Calculated properties

1. amorphous SiO2 with 4.1 OH per nm², reaction O-H* + HfCp2Cl2 → O-Hf(C5H5)Cl2* + CpH (HfCp2Cl2 = dichlorobis(cyclopentadienyl)hafnium) at a full inhibitor layer of (dimethylamino)trimethylsilane (bound by SiMe3(NMe2) + H* → SiC3H9* + C2H7N; 2.8 per nm²), 1.45 nm² cell, gas at 10 Pa: transition-state theory on ωB97M-V//r2SCAN+rVV10 (remark: not checked against measurements; a higher saddle may lie on the way; a spectator ligand has slipped on or left its metal; one patch of a glass that a learned potential made; the slab has a lower form; with estimated vibrations) log10 of the net rate per site in s⁻¹, ignoring competing reactions (150 °C) -42.9, log10 of the net rate per site in s⁻¹, ignoring competing reactions (250 °C) -35.3, log10 of the net rate per site in s⁻¹, ignoring competing reactions (350 °C) -30.2
2. bare (0001) face of ruthenium, reaction Hf(NMe2)4 → C8H23HfN4* + H* (by C-H scission; Hf(NMe2)4 = tetrakis(dimethylamido)hafnium) at a full inhibitor layer of C6H6 (bound by C6H6 → C6H6*; 2.5 per nm²), 1.57 nm² supercell, gas pressure 10 Pa: transition-state theory on r2SCAN+rVV10 (remark: not checked against measurements; assumes that the H is carried off; includes a rearrangement of the surface; the inhibitors move aside, over an unknown barrier; with estimated vibrations) log10 of the net rate per site in s⁻¹, ignoring competing reactions (150 °C) -16.5, log10 of the net rate per site in s⁻¹, ignoring competing reactions (250 °C) -14.7, log10 of the net rate per site in s⁻¹, ignoring competing reactions (350 °C) -13.4